Relaxed structures from a DFT study of interstitial Be at the Ga core of the 30° Shockley partial in GaSb (F-43m)

They can include metastable forms and reference structures, such as a clean host or a free molecule. Learned potentials proposed many of the starting structures, and made any amorphous part.

The defect in the dipole's cell (BeGa288Sb288, charge +2), relaxed in r2SCAN:
577
Lattice="23.1983 -21.2788 1.0439 21.9976 21.2788 -0.9209 0 0 17.3492" pbc="T T T"
Sb 13.512 10.174 -0.384
Ga 31.071 11.06 -0.302
Sb 18.598 6.637 -0.195
Sb 26.122 6.627 -0.158
Ga 21.107 7.513 -0.159
Ga 28.611 7.516 -0.214
Sb 21.08 10.167 -0.175
Sb 28.584 10.163 -0.222
Ga 16.037 11.049 -0.249
Ga 23.584 11.049 -0.168
Sb 16.065 13.716 -0.221
Ga 26.086 14.589 -0.161
Sb 23.7 3.085 -0.072
Ga 18.665 3.984 -0.122
Ga 26.186 3.976 -0.096
Sb 23.587 13.704 -0.132
Ga 18.588 14.592 -0.142
Sb 26.114 17.244 -0.083
Sb 18.651 17.252 -0.051
Ga 21.175 18.153 -0.025
Sb 21.345 -0.449 0.081
Ga 16.456 0.448 0.064
Ga 23.836 0.434 0.064
Sb 14.014 -0.485 0.154
Ga 14.034 -3.146 0.307
Ga 29.057 -3.103 0.281
Sb 31.694 -7.508 0.437
Sb 34.249 -3.887 0.45
Ga 11.606 -6.827 0.504
Ga 34.211 -6.579 0.537
Sb 11.624 -4.214 0.511
Sb 9.076 -7.587 0.647
Ga 6.603 -3.131 0.775
Ga 36.805 -3.05 0.905
Sb 6.643 -0.455 0.934
Ga 4.207 0.48 1.047
Sb 44.579 -0.458 1.191
Ga 42.103 0.451 1.26
Sb 4.563 3.119 1.306
Sb 37.017 -0.408 1.363
Be 34.887 0.722 1.351
Ga 7.12 3.984 1.377
Sb 7.177 6.646 1.481
Ga 37.319 4.082 1.585
Sb 37.361 6.71 1.647
Ga 9.713 7.492 1.695
Sb 12.356 3.041 1.834
Sb 34.891 3.107 1.772
Ga 32.353 7.569 1.828
Sb 32.341 10.206 1.844
Ga 12.251 11.086 1.757
Sb 14.806 6.632 1.866
Sb 29.879 6.643 1.941
Sb 17.305 10.175 1.934
Sb 10.36 -0.676 2.006
Ga 14.861 3.972 1.952
Ga 29.928 3.991 1.986
Sb 22.365 6.627 2.018
Ga 17.323 7.515 1.958
Ga 24.863 7.51 2.009
Sb 24.834 10.161 1.997
Ga 27.331 11.042 1.956
Ga 19.821 11.051 1.991
Sb 19.836 13.709 2.028
Sb 27.326 13.691 1.988
Ga 22.346 14.595 2.048
Sb 32.822 -0.346 2.123
Sb 19.935 3.092 2.071
Sb 27.454 3.088 2.073
Ga 22.434 3.974 2.082
Sb 22.397 17.252 2.135
Ga 24.904 18.151 2.113
Sb 25.134 -0.455 2.232
Ga 20.094 0.444 2.246
Ga 27.623 0.438 2.202
Ga 22.772 -17.261 2.35
Sb 17.608 -0.45 2.292
Ga 12.73 0.434 2.266
Sb 20.265 -18.163 2.382
Sb 22.835 -14.606 2.431
Ga 25.348 -13.721 2.443
Ga 22.831 -6.639 2.444
Sb 22.77 -3.986 2.376
Ga 17.752 -3.103 2.399
Ga 25.272 -3.107 2.382
Ga 17.859 -13.698 2.489
Sb 17.855 -11.051 2.52
Sb 25.373 -11.062 2.475
Ga 20.355 -10.171 2.474
Ga 27.889 -10.181 2.523
Sb 20.33 -7.52 2.459
Sb 27.889 -7.517 2.497
Ga 15.313 -6.659 2.538
Sb 15.271 -4.007 2.485
Sb 30.382 -3.956 2.478
Ga 32.886 -2.995 2.519
Ga 30.407 -6.626 2.576
Ga 10.332 -3.264 2.617
Sb 32.937 -11.105 2.689
Ga 12.848 -10.214 2.664
Sb 12.833 -7.575 2.696
Sb 35.471 -7.51 2.744
Ga 7.82 -6.713 2.829
Sb 7.837 -4.072 2.889
Ga 38.002 -6.664 2.981
Ga 8.102 0.449 2.996
Sb 38.058 -3.998 3.066
Ga 40.601 -3.126 3.169
Sb 3.044 -0.461 3.22
Ga 0.575 0.457 3.286
Sb 40.832 -0.463 3.41
Ga 38.382 0.487 3.47
Sb 8.428 3.064 3.532
Sb 38.536 3.145 3.718
Ga 36.117 7.562 3.838
Ga 10.995 3.878 3.926
Ga 33.623 4.066 3.907
Sb 10.99 6.569 3.897
Sb 33.621 6.7 3.967
Ga 13.51 7.493 4.008
Sb 13.512 10.173 3.954
Ga 31.083 11.066 4.026
Sb 18.592 6.631 4.144
Ga 28.619 7.523 4.113
Sb 28.592 10.171 4.111
Ga 16.033 11.055 4.091
Sb 16.055 13.723 4.12
Ga 31.399 0.475 4.227
Sb 16.146 3.088 4.164
Sb 31.183 3.121 4.159
Ga 18.659 3.974 4.218
Ga 26.19 3.979 4.23
Sb 26.129 6.631 4.174
Ga 21.102 7.51 4.179
Sb 21.08 10.166 4.162
Ga 23.586 11.051 4.169
Sb 23.597 13.708 4.204
Ga 18.579 14.594 4.198
Ga 26.101 14.596 4.174
Sb 23.705 3.087 4.259
Sb 18.636 17.254 4.291
Sb 26.151 17.254 4.251
Ga 21.157 18.151 4.317
Sb 21.386 -0.452 4.402
Sb 28.914 -0.451 4.377
Ga 16.291 0.444 4.43
Ga 23.867 0.438 4.379
Sb 23.999 -18.16 4.511
Ga 26.522 -17.262 4.528
Ga 21.506 -3.103 4.533
Sb 13.79 -0.478 4.546
Ga 19.038 -17.252 4.569
Sb 19.087 -14.599 4.643
Sb 26.593 -14.606 4.616
Ga 21.591 -13.714 4.607
Sb 21.603 -11.058 4.64
Ga 24.111 -10.178 4.639
Sb 24.094 -7.521 4.621
Ga 19.075 -6.644 4.628
Ga 26.606 -6.646 4.649
Sb 19.016 -3.993 4.565
Sb 26.554 -3.988 4.571
Ga 14.008 -3.126 4.648
Ga 29.066 -3.103 4.607
Ga 29.118 -13.73 4.683
Sb 29.152 -11.066 4.706
Ga 16.605 -10.181 4.7
Sb 16.581 -7.534 4.691
Sb 14.116 -11.086 4.795
Ga 31.677 -10.19 4.829
Sb 31.689 -7.511 4.774
Ga 11.544 -6.649 4.85
Sb 34.221 -3.896 4.765
Ga 34.208 -6.588 4.875
Sb 11.52 -3.981 4.863
Sb 9.068 -7.569 4.982
Ga 6.664 -3.147 5.107
Ga 36.774 -3.125 5.235
Sb 6.906 -0.48 5.214
Ga 4.405 0.45 5.341
Sb 44.5 -0.46 5.548
Sb 37.103 -0.466 5.615
Ga 42.027 0.457 5.619
Sb 4.591 3.107 5.634
Ga 7.134 3.976 5.696
Sb 7.187 6.64 5.806
Ga 37.373 4.091 5.926
Sb 37.365 6.721 5.994
Ga 9.719 7.491 6.026
Ga 34.847 0.715 6.07
Sb 34.861 3.303 6.127
Ga 12.25 11.085 6.094
Sb 12.318 3.022 6.191
Sb 14.794 6.615 6.208
Ga 32.356 7.556 6.152
Sb 32.342 10.196 6.172
Ga 14.843 3.948 6.297
Ga 29.91 4.005 6.318
Sb 29.874 6.651 6.276
Ga 17.313 7.505 6.296
Ga 24.867 7.507 6.342
Sb 17.302 10.168 6.27
Sb 24.835 10.158 6.332
Ga 19.819 11.046 6.327
Ga 27.331 11.036 6.291
Sb 27.321 13.684 6.33
Sb 19.942 3.091 6.404
Sb 27.443 3.089 6.404
Ga 22.439 3.974 6.415
Sb 22.369 6.626 6.352
Sb 19.838 13.706 6.36
Ga 22.348 14.595 6.38
Ga 24.912 18.157 6.438
Sb 32.579 -0.461 6.513
Ga 20.118 0.443 6.543
Ga 27.602 0.438 6.516
Sb 22.404 17.252 6.462
Sb 17.64 -0.456 6.563
Sb 25.117 -0.457 6.563
Sb 20.249 -18.161 6.723
Ga 22.76 -17.26 6.691
Sb 22.767 -3.987 6.715
Ga 17.754 -3.108 6.722
Ga 25.268 -3.108 6.716
Sb 22.826 -14.606 6.77
Ga 17.864 -13.692 6.829
Ga 25.338 -13.718 6.783
Sb 25.366 -11.062 6.813
Ga 20.356 -10.17 6.815
Sb 20.328 -7.519 6.801
Sb 27.877 -7.527 6.835
Ga 22.83 -6.641 6.784
Sb 15.274 -4.013 6.804
Sb 30.358 -3.983 6.821
Ga 12.567 0.418 6.766
Sb 17.856 -11.047 6.862
Ga 27.883 -10.188 6.863
Ga 15.319 -6.665 6.862
Ga 30.395 -6.649 6.917
Ga 32.886 -3.107 6.889
Sb 32.938 -11.107 7.025
Ga 12.847 -10.221 6.96
Sb 12.836 -7.583 6.959
Sb 35.466 -7.511 7.085
Ga 10.304 -3.261 7.142
Ga 7.816 -6.726 7.176
Ga 37.994 -6.66 7.327
Sb 7.815 -4.088 7.263
Sb 38.037 -3.99 7.426
Ga 40.583 -3.123 7.51
Sb 3.087 -0.452 7.483
Ga 7.936 0.476 7.498
Ga 0.608 0.457 7.566
Sb 10.288 -0.67 7.754
Sb 40.744 -0.455 7.769
Ga 38.267 0.497 7.896
Sb 8.391 3.087 7.888
Sb 38.518 3.148 8.085
Sb 10.981 6.576 8.238
Ga 36.109 7.585 8.185
Ga 10.974 3.89 8.275
Ga 33.577 4.095 8.333
Sb 33.607 6.726 8.318
Ga 13.505 7.495 8.346
Sb 13.512 10.174 8.29
Sb 28.586 10.162 8.449
Ga 31.077 11.048 8.357
Ga 16.035 11.052 8.427
Sb 16.166 3.084 8.5
Sb 31.144 3.131 8.496
Sb 18.599 6.636 8.479
Sb 26.124 6.625 8.511
Ga 21.108 7.511 8.513
Ga 28.613 7.517 8.454
Sb 21.081 10.166 8.498
Ga 23.586 11.047 8.505
Sb 16.061 13.721 8.454
Sb 23.588 13.703 8.541
Ga 18.586 14.594 8.529
Ga 26.088 14.587 8.511
Ga 31.274 0.489 8.622
Sb 23.699 3.084 8.598
Ga 18.667 3.982 8.551
Ga 26.186 3.974 8.569
Sb 26.117 17.242 8.589
Sb 18.647 17.254 8.617
Ga 21.171 18.155 8.646
Sb 21.348 -0.45 8.745
Sb 28.828 -0.465 8.713
Ga 16.459 0.447 8.738
Ga 23.841 0.433 8.717
Sb 24.005 -18.162 8.839
Sb 14.016 -0.485 8.828
Ga 19.032 -17.258 8.913
Ga 26.529 -17.266 8.853
Sb 26.596 -14.61 8.944
Ga 21.585 -13.72 8.948
Sb 19.003 -3.986 8.904
Sb 26.539 -3.997 8.908
Ga 21.497 -3.101 8.87
Ga 29.046 -3.114 8.949
Sb 19.08 -14.604 8.985
Ga 29.123 -13.744 9.014
Sb 21.6 -11.065 8.979
Sb 29.151 -11.076 9.042
Ga 16.595 -10.176 9.04
Ga 24.107 -10.184 8.979
Sb 16.567 -7.527 9.033
Sb 24.089 -7.528 8.959
Ga 26.599 -6.654 8.987
Ga 19.063 -6.639 8.968
Ga 14.034 -3.147 8.982
Sb 14.095 -11.05 9.135
Sb 31.683 -7.52 9.116
Sb 34.223 -3.912 9.137
Ga 31.675 -10.199 9.167
Ga 11.607 -6.829 9.177
Ga 34.204 -6.602 9.222
Sb 11.625 -4.217 9.186
Sb 9.079 -7.595 9.314
Ga 6.605 -3.132 9.447
Ga 36.767 -3.074 9.598
Sb 6.646 -0.455 9.605
Ga 4.212 0.479 9.715
Sb 44.555 -0.455 9.855
Ga 42.07 0.452 9.923
Sb 4.565 3.119 9.98
Sb 36.963 -0.419 10.057
Ga 7.121 3.983 10.051
Sb 7.176 6.644 10.156
Ga 37.327 4.079 10.289
Sb 37.356 6.711 10.332
Ga 9.713 7.49 10.371
Ga 12.252 11.079 10.434
Sb 12.357 3.041 10.508
Sb 34.828 3.268 10.487
Sb 14.807 6.631 10.54
Ga 32.344 7.58 10.501
Sb 32.337 10.214 10.516
Ga 14.863 3.971 10.626
Sb 29.87 6.654 10.619
Ga 17.324 7.514 10.631
Sb 17.307 10.173 10.607
Ga 27.333 11.04 10.629
Sb 10.362 -0.676 10.68
Sb 19.938 3.09 10.744
Sb 27.438 3.09 10.749
Ga 29.906 4.007 10.679
Sb 22.368 6.625 10.691
Ga 24.866 7.507 10.681
Sb 24.836 10.159 10.669
Ga 19.822 11.049 10.663
Sb 19.838 13.707 10.697
Sb 27.327 13.689 10.661
Ga 22.348 14.594 10.719
Sb 32.482 -0.466 10.797
Ga 22.437 3.972 10.756
Sb 22.399 17.251 10.803
Ga 24.906 18.15 10.784
Sb 25.101 -0.461 10.901
Ga 12.732 0.434 10.94
Ga 20.102 0.442 10.917
Ga 27.576 0.439 10.869
Ga 22.767 -17.265 11.024
Sb 17.614 -0.45 10.965
Sb 20.257 -18.166 11.058
Sb 22.829 -14.611 11.106
Ga 25.343 -13.728 11.118
Ga 20.352 -10.173 11.15
Sb 20.326 -7.522 11.134
Ga 22.827 -6.643 11.119
Sb 22.763 -3.99 11.05
Ga 17.754 -3.103 11.073
Ga 25.263 -3.112 11.057
Ga 34.784 0.713 11.072
Ga 17.855 -13.697 11.169
Sb 17.852 -11.052 11.196
Sb 25.364 -11.071 11.151
Ga 27.879 -10.197 11.199
Sb 27.868 -7.536 11.173
Ga 15.314 -6.659 11.213
Sb 15.272 -4.006 11.159
Sb 30.331 -3.997 11.161
Ga 32.839 -3.092 11.22
Ga 12.847 -10.214 11.341
Ga 30.384 -6.66 11.257
Ga 10.333 -3.265 11.291
Sb 32.937 -11.108 11.366
Sb 12.833 -7.575 11.372
Sb 35.474 -7.519 11.424
Ga 7.822 -6.717 11.497
Sb 7.837 -4.074 11.56
Ga 38.002 -6.662 11.66
Ga 8.103 0.448 11.669
Sb 38.056 -3.992 11.752
Ga 40.607 -3.131 11.842
Sb 3.046 -0.461 11.884
Ga 0.578 0.457 11.943
Sb 40.843 -0.472 12.089
Ga 38.377 0.426 12.201
Sb 8.428 3.063 12.207
Sb 38.531 3.104 12.407
Ga 36.115 7.565 12.525
Ga 10.995 3.877 12.601
Ga 33.578 4.157 12.648
Sb 10.991 6.567 12.572
Sb 13.514 10.17 12.63
Sb 33.595 6.771 12.673
Ga 13.511 7.49 12.683
Ga 31.079 11.073 12.701
Sb 16.148 3.088 12.839
Sb 31.164 3.124 12.84
Sb 18.594 6.629 12.818
Ga 28.615 7.526 12.797
Sb 21.081 10.166 12.835
Sb 28.59 10.175 12.79
Ga 23.587 11.05 12.842
Ga 16.036 11.05 12.764
Sb 16.061 13.718 12.792
Ga 26.102 14.596 12.848
Ga 31.234 0.466 12.927
Sb 23.703 3.087 12.938
Ga 18.661 3.973 12.893
Ga 26.187 3.98 12.914
Sb 26.126 6.631 12.851
Ga 21.104 7.509 12.853
Sb 23.598 13.708 12.877
Ga 18.586 14.586 12.87
Sb 26.15 17.254 12.924
Sb 18.646 17.244 12.959
Ga 21.164 18.148 12.987
Sb 21.384 -0.452 13.081
Sb 28.793 -0.465 13.078
Ga 16.296 0.444 13.104
Ga 23.863 0.438 13.064
Sb 24 -18.162 13.182
Ga 19.028 -17.261 13.245
Ga 26.523 -17.263 13.2
Sb 19.015 -3.993 13.24
Ga 21.505 -3.104 13.21
Sb 13.793 -0.477 13.221
Sb 19.081 -14.607 13.32
Sb 26.593 -14.607 13.29
Ga 21.586 -13.72 13.283
Sb 21.597 -11.065 13.316
Ga 24.105 -10.184 13.316
Sb 24.085 -7.529 13.298
Ga 26.595 -6.656 13.327
Ga 19.074 -6.644 13.305
Sb 26.534 -4 13.25
Ga 14.008 -3.125 13.322
Ga 29.039 -3.113 13.295
Ga 29.118 -13.732 13.358
Sb 29.152 -11.067 13.381
Ga 16.605 -10.179 13.378
Sb 16.581 -7.532 13.368
Sb 14.117 -11.083 13.474
Ga 31.677 -10.193 13.506
Sb 31.688 -7.513 13.451
Ga 11.544 -6.646 13.524
Sb 11.52 -3.978 13.538
Sb 34.23 -3.9 13.451
Ga 34.21 -6.593 13.55
Ga 34.835 0.723 13.592
Sb 9.066 -7.564 13.655
Ga 6.664 -3.149 13.779
Ga 36.788 -3.095 13.925
Sb 6.904 -0.481 13.886
Ga 4.403 0.45 14.012
Sb 44.527 -0.463 14.211
Ga 42.068 0.459 14.278
Sb 4.59 3.107 14.308
Sb 37.106 -0.451 14.419
Ga 7.135 3.976 14.37
Sb 7.188 6.641 14.481
Ga 37.367 4.056 14.61
Sb 37.358 6.695 14.673
Ga 9.72 7.491 14.701
Sb 34.858 3.237 14.8
Ga 12.252 11.087 14.769
Sb 12.318 3.022 14.866
Sb 14.795 6.614 14.884
Ga 32.33 7.599 14.851
Sb 17.303 10.166 14.943
Sb 32.333 10.228 14.858
Ga 14.843 3.948 14.972
Ga 29.916 3.998 15.014
Sb 22.368 6.627 15.029
Sb 29.868 6.648 14.959
Ga 17.315 7.504 14.97
Ga 24.866 7.508 15.02
Sb 24.833 10.159 15.009
Ga 19.82 11.045 15.001
Ga 27.33 11.039 14.969
Sb 19.84 13.704 15.036
Sb 27.32 13.686 15.006
Sb 32.625 -0.421 15.085
Sb 19.942 3.092 15.082
Sb 27.442 3.092 15.09
Ga 22.438 3.975 15.095
Ga 22.35 14.594 15.054
Sb 22.405 17.252 15.137
Ga 24.913 18.157 15.112
Sb 17.641 -0.455 15.24
Ga 20.119 0.444 15.224
Ga 27.572 0.443 15.239
Sb 25.098 -0.459 15.261
Sb 20.256 -18.16 15.393
Ga 22.765 -17.259 15.362
Sb 22.83 -14.605 15.443
Sb 22.763 -3.99 15.394
Ga 17.755 -3.106 15.398
Ga 25.262 -3.111 15.4
Ga 12.566 0.418 15.44
Ga 17.855 -13.704 15.505
Ga 25.342 -13.716 15.457
Sb 17.852 -11.055 15.538
Sb 25.368 -11.059 15.488
Ga 20.352 -10.175 15.491
Ga 27.886 -10.183 15.538
Sb 20.324 -7.523 15.478
Sb 27.882 -7.521 15.51
Ga 15.319 -6.661 15.538
Ga 22.826 -6.644 15.461
Sb 15.274 -4.01 15.479
Sb 30.364 -3.965 15.496
Ga 12.846 -10.214 15.637
Sb 12.836 -7.577 15.634
Ga 30.401 -6.635 15.591
Ga 32.892 -3.072 15.556
Sb 32.94 -11.106 15.7
Sb 35.473 -7.51 15.759
Ga 10.303 -3.26 15.817
Ga 7.814 -6.725 15.853
Sb 7.813 -4.086 15.939
Ga 38.004 -6.665 15.998
Sb 38.059 -3.998 16.095
Ga 40.605 -3.133 16.179
Sb 3.092 -0.452 16.158
Ga 0.615 0.458 16.242
Ga 7.931 0.475 16.173
Ga 34.809 0.801 16.343
Sb 10.285 -0.669 16.428
Sb 40.841 -0.473 16.432
Ga 38.396 0.455 16.633
Sb 8.389 3.086 16.563
Sb 38.542 3.126 16.759
Sb 10.98 6.576 16.913
Ga 36.112 7.592 16.856
Ga 10.973 3.89 16.95
Sb 33.611 6.741 16.981
Ga 13.505 7.495 17.021
Ga 33.616 4.117 17.065
Sb 16.165 3.085 17.175
Sb 31.186 3.106 17.167
Sb 28.882 -0.455 17.392
Ga 31.367 0.447 17.351
Sb 24.007 -18.16 17.513
Ga 26.531 -17.264 17.527
Ga 21.496 -3.1 17.549
Ga 19.04 -17.255 17.586
Sb 26.599 -14.607 17.618
Ga 21.59 -13.716 17.622
Sb 24.095 -7.524 17.635
Ga 19.064 -6.638 17.643
Sb 19.003 -3.985 17.58
Sb 26.55 -3.992 17.585
Sb 19.088 -14.603 17.657
Ga 29.126 -13.739 17.688
Sb 21.604 -11.062 17.653
Sb 29.156 -11.07 17.716
Ga 16.598 -10.173 17.714
Ga 24.111 -10.179 17.654
Sb 16.568 -7.525 17.707
Ga 26.605 -6.647 17.663
Sb 14.098 -11.045 17.807
Ga 31.68 -10.19 17.841
